Calculated properties

At the RPBE level, an ordered alloy with Ir substituting for 1 of 16 Ru atoms in Ru (P63/mmc, no. 194) (charge-neutral Ru15Ir cell with P-6m2 symmetry, under [0001] uniaxial tensile stress, remaining stresses zero) shows a true tensile stress at 10.4% strain of 38.6 GPa, a true tensile stress at 11.2% strain of 39.1 GPa, a true tensile stress at 12.5% strain of 39.0 GPa and a true tensile stress at 15% strain of 37.7 GPa.

According to RPBE, cubic ZnS (F-43m, no. 216) ([110] tensile deformation with full transverse and shear relaxation) has a true tensile stress at 1% strain of 0.83 GPa, a true tensile stress at 2.5% strain of 2.03 GPa, a true tensile stress at 5% strain of 3.84 GPa, a true tensile stress at 7.5% strain of 5.44 GPa, a true tensile stress at 10% strain of 6.76 GPa and a true tensile stress at 12.5% strain of 7.81 GPa.